Calculations on Hg_Zn at a perfect a-type screw dislocation in the basal plane in hexagonal zinc(II) oxide (ZnO) (P6$_{3}$mc, no. 186) (Burgers vector 1/3⟨11-20⟩, line along ⟨11-20⟩, core structure: shuffle set, in the middle of a six-membered ring, one defect per 12.9 Å of line) with r²SCAN yield a distance between mercury and its closest atom in the bulk, charge 0 of 2.23 Å, a Löwdin charge of Hg in the bulk, charge state 0 of 1.27 e and a defect-induced volume change upon relaxation in the bulk, charge 0 of 9.4 Å3.